- Co-doped Σ7 (321)[-111] symmetric tilt grain boundary in fcc Cu, substituting for Cu 2.5 Å from the boundary plane, one solute atom per 0.96 nm²: r2SCAN (remark: this method missed its lab check) segregation energy from a substitutional site in bulk Cu (negative if bound) 0.01 eV
- Zr at the coincidence interface of Cu(111) with Ru(0001), one solute atom per 0.72 nm², matched at 13:12 surface cells, rotated by 16.1°, Ru strained by -2.7% and -2.7%: r2SCAN (remark: not checked against measurements; an idealized interface, with no sites tried inside the Ru) segregation energy from a substitutional site in bulk Cu (negative if bound) (most stable site) -1.18 eV
- Cl-segregated Cu(001)/TiN(001) coincidence interface, substituting on the most open Cu site, one solute atom per 0.83 nm², matched at 13:9 surface cells, rotated by 33.7°, TiN strained by 1.5% and 1.5%: r2SCAN (remark: not checked against measurements; an idealized interface, with no sites tried inside the TiN; the solute relaxes over 1 Å off that site) segregation energy from a substitutional site in bulk Cu (negative if bound) -1.18 eV
- In at the Cu(111)/TaN(0001) coincidence interface with Ta-terminated WC-type TaN, one solute atom per 0.66 nm², matched at 4:3 surface cells, rotated by 30°, TaN strained by -0.6% and -0.6%: RPBE (remark: not checked against measurements; an idealized interface, with no sites tried inside the TaN) segregation energy from a substitutional site in bulk Cu (negative if bound) (most stable site) -0.17 eV
- Ag at the coincidence interface of Cu(111) with Al-terminated wurtzite AlN(0001), substituting for Cu 1.3 Å from the interface plane, one solute atom per 0.72 nm², matched at 13:9 surface cells, rotated by 13.9°, AlN strained by -2.2% and -2.2%: r2SCAN (remark: not checked against measurements; an idealized interface, with no sites tried inside the AlN) segregation energy from a substitutional site in bulk Cu (negative if bound) -0.17 eV
- interfacial Zr in the Cu(111)/SiO2(0001) coincidence interface (crystalline SiO2, α-quartz structure, O-terminated), substituting for Cu 0.5 Å from the interface plane, towards the SiO2, one solute atom per 0.66 nm², matched at 4:1 surface cells, rotated by 0°, SiO2 strained by 2.8% and 2.8%: r2SCAN (remark: not checked against measurements; an idealized interface, with no sites tried inside the SiO2; the solute relaxes over 1 Å off that site) segregation energy from a substitutional site in bulk Cu (negative if bound) -3.31 eV
- interfacial Ag in the coincidence cell of Cu(111) on Ta-terminated trigonal Ta2N(0001), one solute atom per 0.72 nm², matched at 13:9 surface cells, rotated by 13.9°, Ta2N strained by -1.2% and -1.2%: r2SCAN (remark: not checked against measurements; an idealized interface, with no sites tried inside the Ta2N) segregation energy from a substitutional site in bulk Cu (negative if bound) (most stable site) -0.14 eV
- chlorine at the coincidence interface of copper (111) with silicon-terminated 3C-SiC(111), one solute atom per 0.72 nm², matched at 13:9 surface cells, rotated by 13.9°, SiC strained by -1.4% and -1.4%: RPBE (remark: not checked against measurements; an idealized interface, with no sites tried inside the SiC) segregation energy from a substitutional site in bulk Cu (negative if bound) (most stable site) -1.47 eV